Simulation summary

| Formula | Case | Theory | Remark | C_Q(¹⁷O) [MHz] | η (EFG) |
|---|---|---|---|---|---|
| amorphous InGaZnO4 quenched at 270 K/ps | O atom (bonded to 2 In and 2 Zn; 3.55 Å from the defect) at interstitial H (charge -1; as a hydroxyl; nearest metals Zn at 2.6 Å, In at 2.6 Å, In at 2.7 Å, Ga at 3.0 Å and In at 3.4 Å) | DFT-r2SCAN | such values missed their lab check; a learned potential made the glass; metals trap two of the electrons, and in HSE06 such forms are almost never as stable as charge +1 | 2.98 | 0.74 |